Formula & Symmetry & Case & Functional & Calculated widest gap in the density of states around E_F [eV] & Calculated HOMO-LUMO energy gap ΔE_HL [eV] & Largest local spin magnetic moment μ_spin [Bohr magnetons] \\
\hline
GeSi11 & R3 & neutral H interstitial, 48-atom cell & HSE06 & 0.455 & 0.087 & 0.049 \\